Task: estimate the GFN1-xTB (tight binding) result for V$_{3}$MoC$_{4}$ (P4/mmm).
Answer: volume 9.0 Å³ per atom